DFT results

crystal; symmetry; system; theory; remark; IP [eV]
Ca2RhNbO6; P21/c; (010) surface, ending in 2 O over Ca, from the bulk band edges; r2SCAN; -; 5.37
ZnHfN2(11-20) surface; P3m1, #156; outermost layer ZnHfN2, subsurface ZnHfN2, from the bulk band edges; HSE06; -; 4.64
Cu2FeGeSe4; I-42m; (001) surface, ending in half a plane of Cu over 2 Se, from the bulk band edges; HSE06; -; 5.36
CuSiO3; Pmma; (001) surface, ending in O (out of SiO) over Si (out of SiO) and 2 O, from the bulk band edges; r2SCAN+rVV10; -; 6.88
half-Heusler DyPtSb(311) surface; -; outermost layer half a plane of Pt, subsurface Sb, from the bulk band edges; r2SCAN; 4f levels left out; 4.33
Sr2CdAs2; Cmc21; (130) surface, ending in Sr over Cd, from the bulk band edges; HSE06; -; 3.33
C2H7N4NaO2(110) surface; Pnma, #62; outermost layer 2 H (out of H4N4), subsurface H, HO (out of NaCHO2), C (out of CHN2), half a plane of H, HN2 (out of CHN2), NaCO (out of NaCHO2), H2N4 (out of H4N4) and H, from the bulk band edges; r2SCAN+rVV10; -; 6.71
BaLaCuS3(001) surface; Pnma, #62; outermost layer Ba, subsurface S, from the bulk band edges; HSE06; -; 3.29
La3CuO2S3(101) surface; Pnma, #62; outermost layer S, subsurface La and S, from the bulk band edges; r2SCAN; -; 4.48
AgRhF6(010) surface; P-1, #2; outermost layer F, subsurface 2 F, from the bulk band edges; HSE06; -; 9.35
Zn2OS(001) surface; I-42d, #122; outermost layer half a plane of Zn, subsurface OS, from the bulk band edges; r2SCAN; -; 5.71
Ba3SrIrO6(10-11) surface; R-3c, #167; outermost layer Ba, subsurface O, from the bulk band edges; HSE06; -; 3.64
Cu2WO4; P-1; (001) surface, ending in half a plane of Cu over CuO, from the bulk band edges; HSE06; -; 6.05
Ca3Cu2O4Br2; I4/mmm; (001) surface, ending in Br over Ca, from the bulk band edges; r2SCAN+rVV10; -; 6.02
Ge3F8(011) surface; P2_1/c, #14; outermost layer Ge, subsurface F, from the bulk band edges; HSE06; -; 8.81
vanadyl molybdate (VMoO5); P4/n, #85; (001) facet, outermost layer O, subsurface V and 4 O, from the bulk band edges; HSE06; -; 8.50